HSE06-D3(BJ) on r2SCAN+rVV10 geometries run on bilayer of α-In2Se3 (fourfold side down) on α-In2Se3 (fourfold side up) midway between AcBbA BcCaB and AcBbA CaAbC stacking, out-of-plane pressure of 1 GPa, stacking labeled bottom to top, anions in uppercase (remark: not checked against measurements; a layer's own planes slip at some shifts, so it may keep its form only by symmetry; sensitive to the layer spacing, which this method didn't relax) finished: energy (enthalpy) relative to AcBbA BcCaB stacking = 42.14 meV per unit cell